{"compound": "BaNiO3-type barium titanium sulfide", "method": "G₀W₀@r2SCAN", "G0W0/r2SCAN relative band narrowing at E_F [%]": -30, "G0W0 occupied bandwidth (r2SCAN starting point) [eV]": 5.35, "quasiparticle renormalization factor Z at E_F from G₀W₀ on top of r²SCAN": 0.668}
{"compound": "half-Heusler LiMgBi", "space_group": "F-43m", "method": "r2SCAN+rVV10", "formation energy [eV per atom]": -0.53}